Task: estimate the LDA result for Co2Ga4Hf3 [P-6].
Answer: density of states N(E) averaged over approximately EF ± 0.4 eV 0.492 states/eV per atom

Q: What does PBEsol give for the neutral Sn self-interstitial (Sn(i)) in K2O6SnTa [Fm-3m] (30-atom cell, from the pure elements) (remark: doubtful)?
A: The formation energy E_f is -0.17 eV.

Q: What does r2SCAN+D3(BJ) give for a sheet of Bi5SbS3Te6 [Cm] (1 layer)?
A: The mean nearest-neighbour (NN) spacing is 2.931 Å, the z_max − z_min of the atomic positions is 7.659 Å, the unit-cell parameter a is 4.233 Å and the b lattice parameter is 22.01 Å.

Q: What does PBEsol give for HfO5Sc2 [Cmcm]?
A: The computed E_gap is 4.69 eV.

Q: What does r2SCAN give for a slab model of the (010) surface of Al2Ru3Ti (about 13 Å thick ({110} on the underlying cubic axes), with Ga for the outermost Al)?
A: The computed E_gap is 0.00 eV.

Task: estimate the HSEsol result for Cd incorporated on the Sn sublattice (Cd(Sn)) in Pd2RhSn3Y3 [P31m] (1 in 9).
Answer: density of states N(E) averaged over approximately EF ± 0.4 eV 0.345 states/eV per atom

Task: estimate the PBEsol result for In substituting for Sn (site 1 of 2) in Cd3Sn4HgTe8 [C2/m] (1 in 8).
Answer: substitutional energy -0.13 eV

Q: What does BEEF-vdW give for the (100) surface of Cd4S5Zn [Imm2] (8.1 Å film) (remark: doubtful: it includes the strain energy of another functional's geometry)?
A: The surface energy σ is 0.41 J m-2.

Q: What does LDA give for a neutral Al vacancy (site 1 of 2) in Sc2GaAl2N5 [R3m] (40-atom cell, from the pure elements) (remark: doubtful: it includes the strain energy of another functional's geometry)?
A: The formation energy E_f is 8.10 eV.

Task: estimate the HSE06 result for C incorporated on the N sublattice (C(N)) in NNa5O4W [Cmc21] (1 in 4).
Answer: computed largest spacing between adjacent energy levels near the Fermi level 1.963 eV, computed energy separation between the highest filled and lowest empty states 1.257 eV, total spin magnetic moment of the cell 1 μ_B and maximum spin magnetic moment on a single atom 0.401 μ_B

Q: What does HSE06 give for a neutral missing Sc atom (v(Sc)) (8-fold site) in IrPt2Sc4Zn [R-3m] (32-atom cell, from the pure elements) (remark: doubtful: it includes the strain energy of another functional's geometry)?
A: The formation energy E_f is 1.61 eV.

Task: estimate the PBEsol result for Bi incorporated on the Ge sublattice (Bi(Ge)) in α-PbO2-type germanium(IV) oxide [Pbcn] (1 in 8) (remark: doubtful).
Answer: total spin magnetic moment of the cell 0.255 μ_B and maximum spin magnetic moment on a single atom 0.044 μ_B

Q: What does PBEsol give for BiSiSn [Cm]?
A: The bulk modulus B is 47 GPa.

Q: What does PET-OMat-S (machine-learned potential) give for the (10-11) surface of RhPt2Ga2 [P-3m1] (8.8 Å film)?
A: The surface energy σ is 1.29 J m-2.

Q: What does r2SCAN+D3(BJ) give for the (010) surface of AuSe3SrY [P21/m] (10.2 Å film)?
A: The conduction band minimum below the vacuum level is 3.85 eV.

Task: estimate the HSE06 result for Al3Cu3Ni [R3m].
Answer: density of states N(E) averaged over approximately EF ± 0.2 eV 0.262 states/eV per atom